Computed values

According to r2SCAN+SOC, the (100) face of GaAg3Sr in I4mm (7.0 Å film) has a WF of 3.76 eV. According to r²SCAN, the (10-10) face of SnPd6Te2 in P-62m (6.4 Å film) has a WF of 4.51 eV.